First-principles data

| Crystal | Space group | Functional | Atomisation energy per atom calculated with AFQMC [eV atom⁻¹] | Fraction of the cohesive energy due to electron correlation [%] |
|---|---|---|---|---|
| β-GaO(OH) | #31 | AFQMC on cohesion (with the RPA's size correction) | 4.45 | 38 |